Calculated properties

| crystal | space group | system | theory | remark | result |
|---|---|---|---|---|---|
| scandium indium gallium nitride (Sc$_{2}$InGaN$_{4}$) | Pmmm | neutral interstitial lithium atom, 32-atom cell | r2SCAN+D3(BJ) | - | calculated widest gap near the Fermi level 0.859 eV; calculated gap between filled and empty levels 0.000 eV |
| CaAg$_{3}$Ga$_{2}$ intermetallic | P6/mmm | neutral interstitial nitrogen atom, 36-atom cell, from the pure elements | N12 | doubtful: it includes the strain energy of another functional's geometry | formation energy 0.81 eV |
| Cd$_{3}$S$_{2}$Te$_{6}$Zn$_{5}$ | Cm | neutral interstitial oxygen atom, 32-atom cell, from the pure elements | r²SCAN | - | formation energy -0.63 eV |
| orthorhombic FeO$_{3}$Y | - | (100)-oriented surface, 5.5 Å film | PBEsol | - | density of states within about 0.2 eV of the Fermi level 0.513 states/eV per atom; spin polarisation near the Fermi level -63.26 %; largest spin moment on one atom 2.630 μB |
| scandium palladium silicide (Sc$_{6}$PdSi$_{2}$) | P31m | arsenic on the silicon site, 1 in 6 | PET-OMat-S (machine-learned potential) | doubtful: the cells may differ in a second way, such as a distortion that only some of them made, so their differences needn't come from the stated change | substitution energy -1.07 eV |
| NbNiSn intermetallic | F-43m | (110)-oriented surface, 6.3 Å film | HSE06 | doubtful: it includes the strain energy of another functional's geometry | surface energy 1.64 J/m2 |
| NiAs-type CoSb | - | (11-20)-oriented surface, 9.6 Å film | LDA | - | work function 4.96 eV |
| indium gallium aluminum antimonide (In$_{3}$GaAl$_{4}$Sb$_{8}$) | Pm | neutral vacancy on the antimony sublattice (site 3 of 8), 32-atom cell | r²SCAN | - | mean outward shift of the defect site's first shell of neighbours -0.276 Å; largest shift of a host atom 0.795 Å |
| MgAlGaS2Se2 | P1 | - | PET-OMAD-S (machine-learned potential) | - | energy of mixing from MgGa2S2Se2 and MgAl2S2Se2 in the P1 structure -0.493 meV/atom |
| calcium silver fluoride (Ca$_{3}$Ag$_{2}$F$_{8}$) | P2/m | (100)-oriented surface, 13.3 Å film | PET-MAD-S 1.6 (machine-learned potential) | - | surface energy 0.40 J/m2 |
| tin germanide (Sn$_{5}$Ge$_{7}$) | P2 | silicon on the germanium site (site 4 of 4), 1 in 14 | r²SCAN | - | lattice constant a 6.048 Å; lattice constant b 6.058 Å; lattice constant c 9.524 Å; mean distance from the doped site to its 4 nearest neighbours 2.531 Å; change in volume per atom -0.581 % |
| MgCoGa$_{2}$ intermetallic | P2$_{1}$/c | - | PBEsol | - | formation energy -0.31 eV/atom |
| Al$_{3}$AsPSb | P1 | neutral vacancy on the aluminum sublattice (site 1 of 6), 48-atom cell, from the pure elements | LDA | doubtful: it includes the strain energy of another functional's geometry | formation energy 3.75 eV |
| tantalum selenide (Ta$_{2}$Se$_{3}$) | P2$_{1}$/m | - | PBEsol | - | formation energy -0.79 eV/atom |
| LaOPZn | P4/nmm | (100)-oriented surface, 8.0 Å film | BEEF-vdW | - | electron affinity 2.81 eV |
| Ca$_{2}$Rh$_{3}$Ni intermetallic | R-3m | neutral interstitial carbon atom, 24-atom cell | r²SCAN | - | density of states within about 0.4 eV of the Fermi level 0.632 states/eV per atom |
| titanium vanadium carbide (Ti$_{2}$V$_{2}$C$_{3}$) | C2/m | - | r2SCAN-L | doubtful: it includes the strain energy of another functional's geometry | formation energy -0.81 eV/atom |
| La5PAs4 | Immm | - | vdW-DF3-opt1 | - | density of states within about 0.2 eV of the Fermi level 0.111 states/eV per atom |
| S$_{5}$Se$_{5}$Sn$_{3}$Zr$_{2}$ | P3m1 | bromine on the sulfur site (site 3 of 5), 1 in 15 | rVV10 | doubtful: the moment doesn't fit the electron count, so bands are partly filled on this k-mesh | net spin moment of the cell 0.547 μB; largest spin moment on one atom 0.097 μB |
| tantalum platinum germanide (TaPtGe) | P2$_{1}$/m | - | HSE06 | - | calculated band gap 0.00 eV |
| cobalt aluminum germanide (Co$_{7}$Al$_{11}$Ge) | P-1 | far pair | LDA | doubtful: it includes the strain energy of another functional's geometry | interaction energy of the pair (negative for attraction) 0.031 eV |
| vanadium chromium manganese germanide (VCrMnGe) | F-43m | (110)-oriented surface, 8.1 Å film | MACE-MPA-0 (machine-learned potential) | - | surface energy 1.92 J/m2 |
| NaP$_{2}$S$_{6}$Sc | Fdd2 | zirconium on the scandium site, 1 in 4 | PBEsol | - | net spin moment of the cell 1 μB; largest spin moment on one atom 0.402 μB |
| BrF$_{6}$HgP | P1 | sheet, 1 layer | LDA | doubtful | electron affinity 7.75 eV |
| Nb$_{2}$S$_{7}$Se$_{3}$Sn$_{3}$ | Cm | sheet, 2 layers | HISS | - | calculated band gap 0.44 eV |
| cobalt platinum selenide (CoPtSe$_{4}$) | P2/m | sheet, 3 layers | rVV10 | - | work function 5.60 eV |
| CNb$_{2}$Si | P6$_{3}$/mmc | - | PBEsol | without LO-TO splitting | highest zone-center phonon 620 cm-1 |
| lanthanum nickel germanide (La$_{2}$Ni$_{3}$Ge) | P-6m2 | - | PET-OMat-S (machine-learned potential) | - | volume 20.2 Å³/atom |
| Ca$_{2}$Ag$_{7}$Al$_{3}$ intermetallic | P2/m | neutral silver on the aluminum site (next to 7 Ag and 1 Al), 24-atom cell | r²SCAN | - | mean outward shift of the defect site's first shell of neighbours 0.056 Å; largest shift of a host atom 0.126 Å |
| MgAuZn$_{2}$ intermetallic | I4/mmm | cadmium on the zinc site, 1 in 16 | HSE06 | - | substitution energy 0.22 eV |
| YTiIr$_{2}$Al intermetallic | I-4m2 | (100)-oriented surface, 6.0 Å film | r2SCAN+SOC | - | surface energy 1.75 J/m2 |
| GaAl4P2As3 | R3m | (11-20) surface, 7.9 Å film | PET-OMAD-S (machine-learned potential) | - | surface energy 0.82 J/m2 |